| compound | symmetry | case | theory | remark | formation energy [eV] |
|---|---|---|---|---|---|
| InGa6N7 | R3 | neutral N interstitial, 28-atom cell, from the pure elements | DFT-HSE06 | doubtful: it includes the strain energy of another functional's geometry | 4.40 |
| HfZrCN | P3m1 | neutral Hf vacancy (next to 3 C and 3 N), 32-atom cell, from the pure elements | optB88-vdW | doubtful: it includes the strain energy of another functional's geometry | 6.84 |
| Ca$_{2}$ScPt$_{4}$Al$_{3}$ | P$\bar{4}$m2, no. 115 | neutral scandium on the aluminum site (8-fold site), relative to the pure elements, supercell of 30 atoms | r2SCAN-L | doubtful: it includes the strain energy of another functional's geometry | 0.43 |
| Ag3O | P-31m | neutral O vacancy, 24-atom cell, O-rich | DFT-HSE06 | doubtful: it includes the strain energy of another functional's geometry | 0.20 |
| ordered GaAs$_{0.625}$Sb$_{0.375}$ | Pmm2, no. 25 | neutral arsenic vacancy defect (site 3 of 4), relative to the pure elements, supercell of 32 atoms | PET-OMat-S (machine-learned potential) | doubtful | 2.86 |
| VCo7 | Fm-3m | neutral Co vacancy (next to 10 Co and 2 V), 32-atom cell, Co-rich | MACE-MPA-0 (machine-learned potential) | - | 1.88 |
| ordered In$_{0.25}$Al$_{0.75}$As$_{0.75}$Sb$_{0.25}$ | P1, no. 1 | neutral aluminum vacancy defect (next to 3 As and 1 Sb), relative to the pure elements, supercell of 32 atoms | DFT-PBEsol | - | 3.35 |
| LaNi$_{6}$Ge$_{4}$ | P$\bar{6}$m2, no. 187 | neutral germanium vacancy defect (10-fold site), relative to the pure elements, supercell of 33 atoms | r2SCAN+SOC | doubtful: it includes the strain energy of another functional's geometry | 2.04 |
| ordered InAs$_{0.75}$Sb$_{0.25}$ | I$\bar{4}$2m, no. 121 | neutral arsenic on the antimony site, relative to the pure elements, supercell of 32 atoms | DFT-r2SCAN | - | -0.32 |
| YPt$_{5}$As | P4/mmm, no. 123 | neutral yttrium vacancy defect, relative to the pure elements, supercell of 28 atoms | SCAN+rVV10 | doubtful: it includes the strain energy of another functional's geometry | 6.35 |
| ordered Ge$_{0.5}$Si$_{0.5}$O$_{2}$ | Pmmm, no. 47 | neutral silicon vacancy defect (site 2 of 2), relative to the pure elements, supercell of 48 atoms | DFT-HSE06 | doubtful: it includes the strain energy of another functional's geometry | 16.50 |
| Ge$_{7}$Si$_{5}$ | Pm, no. 6 | neutral germanium vacancy defect (site 5 of 7), Ge-rich case, periodic cell with 24 atoms | MS-B86bl | doubtful: it includes the strain energy of another functional's geometry | 3.10 |